AgBaLaTeO6 in F-43m, no. 216 by r2SCAN+D4 => cell volume per atom 14.5 Å³ per atom
Ba3SnTi2O9 in Cmm2, no. 35 by rVV10 => cell volume per atom 13.8 Å³ per atom